Simulation summary

When Li$_{7}$Mn$_{20}$O$_{40}$ (Cm) is calculated with r2SCAN+U (remark: the magnetic order is undecided), the total magnetic moment per atom is 0.2 μ_B/atom.